DFT results

## Rb2O2 (Cmce)
r2SCAN results
theoretical density: 3.82 g/cc
decomposition energy ΔE_d (compound minus competing phases): -92 meV per atom
cohesive energy (E_coh): 2.92 eV atom⁻¹
lab value: Rb2O2 (Immm): density = 3.65 g/cm³ (273 K)

## AcMg4P3Te (P3m1, no. 156)
r²SCANh results
theoretical minimum direct band gap: 2.05 eV
theoretical density: 3.82 g/cc
decomposition energy ΔE_d (compound minus competing phases): 50 meV per atom